First-principles data

At the r²SCAN level, Si5P4 in I-4 shows a theoretical density of 2.47 g/cm³, a formation energy with respect to competing phases of 42 meV per atom and a cohesive energy of 4.22 eV atom⁻¹.
At the r²SCAN level, HfPtSi in P4/nmm, #129 shows a theoretical density of 13.50 g/cm³, a formation energy with respect to competing phases of 207 meV per atom, a cohesive energy of 6.53 eV atom⁻¹ and a N(E<sub>F</sub>) of 0.21 per eV per atom.
At the r²SCAN level, RbU<sub>2</sub>O<sub>6</sub> in Cmcm, #63 shows a theoretical density of 6.55 g/cm³, a formation energy with respect to competing phases of 30 meV per atom and a cohesive energy of 6.40 eV atom⁻¹.
According to r2SCAN+U, CoFe<sub>3</sub>Al<sub>2</sub>O<sub>8</sub> in Imm2, #44 has a theoretical density of 4.74 g/cm³ and a formation energy with respect to competing phases of 25 meV per atom.
As measured, PSBr3 (Pa-3) has a density of 2.85 g/cm³ (290 K). According to r2SCAN+D4, PSBr<sub>3</sub> in Pnma, #62 has a theoretical density of 2.98 g/cm³ and a formation energy with respect to competing phases of -34 meV per atom.
According to r²SCAN, Cs<sub>2</sub>CoF<sub>6</sub> in I4/mmm, #139 has a theoretical density of 4.13 g/cm³ and a cohesive energy of 3.84 eV atom⁻¹.
At the GGA-PBE level, NbVS<sub>2</sub> in P-3m1, #164 shows a theoretical density of 5.90 g/cm³, a formation energy with respect to competing phases of 99 meV per atom, a cohesive energy of 5.55 eV atom⁻¹ and a N(E<sub>F</sub>) of 0.78 per eV per atom.
According to r²SCAN, NaSmO2 in I41/amd has a theoretical density of 5.81 g/cm³ and a formation energy with respect to competing phases of -108 meV per atom.
According to r²SCAN, Eu(SCN)<sub>2</sub> in C2/c, #15 has a theoretical density of 3.45 g/cm³, a formation energy with respect to competing phases of 198 meV per atom and a cohesive energy of 5.24 eV atom⁻¹.
At the r²SCAN level, LuZnSi in I-4m2 shows a theoretical density of 8.03 g/cm³, a formation energy with respect to competing phases of 50 meV per atom, a cohesive energy of 4.07 eV atom⁻¹ and a N(E<sub>F</sub>) of 0.38 per eV per atom.
At the GGA-PBEsol level, ScRh<sub>3</sub>B in P4/m, #83 shows a theoretical density of 9.00 g/cm³ and a N(E<sub>F</sub>) of 0.66 per eV per atom.
In the lab, N2O3 (solid) shows a density of 1.694 g/cm³ (158 K). According to r2SCAN+D4, N<sub>2</sub>O<sub>3</sub> in P2<sub>1</sub>2<sub>1</sub>2<sub>1</sub>, #19 has a theoretical density of 1.80 g/cm³ and a formation energy with respect to competing phases of 172 meV per atom.